DFT results

We ran HSE06 hybrid DFT on a random alloy of LaLu0.125Sc0.875O3 (Pnma) and found that its calculated band gap E_g is 5.9 eV.
We ran r2SCAN+U on the (20-1) face of SrNi2(PO4)2·2H2O (C2/m, No. 12) (top layer a half-occupied layer of SrNi2, then 2 O) and found that its m_loc of the uppermost Ni sites is 1.66 μ_B.
When LaVOSe2 (C2/m, No. 12) is calculated with r2SCAN meta-GGA, the magnetization M is 0.0 Bohr magnetons per atom.
When the (001) surface of Y11In6Ge4 (I4/mmm) (ending in half a plane of Ge over 4 Y) is calculated with r2SCAN meta-GGA, the workfunction is 3.8 eV.
When O_{Bi} in CaMg2Bi2 (P-3m1, No. 164) (growth conditions giving the lowest defect formation energy) is calculated with r2SCAN+rVV10 with HSE06 band edges, the defect formation enthalpy with the Fermi energy at midgap is 2.64 eV.
When the (010) face of MgNi2O3 (Immm, No. 71) (top layer MgNi2O3, then MgNi2O3, from the bulk band edges) is calculated with HSE06 hybrid DFT, the conduction band minimum below the vacuum level is 0.9 eV.
We ran r2SCAN meta-GGA on the (601) face of V12O29 (C2/m, No. 12) (top layer O, then VO (out of VO3), O (out of VO), a half-occupied layer of O, VO, 4 O (out of 7 O), V, a half-occupied layer of O, V (out of VO) and V) and found that its workfunction is 6.3 eV.
When the (11-1) face of barium metasilicate (BaSiO3) (C2/c, No. 15) (top layer O (out of SiO), then O, Si (out of SiO) and O, from the bulk band edges) is calculated with r2SCAN meta-GGA, the E_vac − E_VBM is 6.6 eV.
When the (001) face of GdMoO4Cl (C2/m, No. 12) (top layer O, then Mo) is calculated with r2SCAN meta-GGA, the direction-averaged surface stress (tensile positive) is 0.9 N/m.
We ran HSE06 hybrid DFT on Be_{i} in CdBeS2 (Pna21, No. 33) and found that its trap level E_t − E_v (2+/1+) is 2.35 eV, its trap depth E_c − E_t (2+/1+) is 1.24 eV, its trap level E_t − E_v (1+/0) is 2.89 eV, its trap depth E_c − E_t (1+/0) is 0.71 eV, its trap level E_t − E_v (0/1−) is 3.30 eV and its trap depth E_c − E_t (0/1−) is 0.29 eV.
When the (010) face of CsSnSe3 (P-1, No. 2) (top layer Cs, then Se) is calculated with r2SCAN+rVV10, the calculated surface band gap is 1.33 eV.
When V_{As}^{0} in 12442-type KCa2Fe4As4F2 (Wyckoff 4e, x = 0, y = 0, z = 0.43, arsenic-rich growth conditions) is calculated with r2SCAN meta-GGA (remark: Another defect let the crystal relax to a form that is 2 meV per atom lower, so the crystal may be unstable, though in a metal so small a gain may come from the sampling of k-points), the unrelaxed defect formation energy is 2.72 eV and the Δμ_tot is 0.0 μ_B.
We ran r2SCAN+rVV10 on the (101) face of LaSbS (P4/nmm, No. 129) (top layer S, then Sb) and found that its surface energy γ is 0.8 J/m^2.
When the (111) face of half-Heusler TaRuSb (top layer Sb, then Ru, from the bulk band edges) is calculated with HSE06 hybrid DFT, the E_vac − E_VBM is 5.1 eV.
We ran r2SCAN+rVV10 with HSE06 band edges on Ga_{Ge} in germanium disulfide (GeS2) (P42/nmc, No. 137) (remark: further charges may be stable) and found that its unpaired-spin count for q = 0 is 1 and its unpaired-spin count for q = -1 is 0.00.
When the (100) face of cubic tin tungstate (top layer O, then O) is calculated with r2SCAN meta-GGA, the offset of occupied surface levels above the VB edge is 0.20 eV, the depth of empty surface states below the conduction band minimum is 0.27 eV and the direction-averaged surface stress (tensile positive) is -0.3 N/m.